Crystal  Symmetry  Method  Result
Ga$_{8}$SiGe$_{3}$O$_{4}$  #5  r²SCAN  mean distance from Si to its 4 nearest neighbours 2.373 Å; mean distance from Ge to its 4 nearest neighbours 2.401 Å
LaAlSiO5  C2/c  HSE06  mean distance from Si to its 4 nearest neighbours 1.636 Å
Zn3SnSi2O9  C2  HSE06  mean distance from Si to its 4 nearest neighbours 1.646 Å; mean distance from Sn to its 4 nearest neighbours 1.945 Å
Cu$_{4}$Co$_{2}$SiGeO$_{10}$  #8  r²SCAN  mean distance from Si to its 4 nearest neighbours 1.642 Å; mean distance from Ge to its 4 nearest neighbours 1.761 Å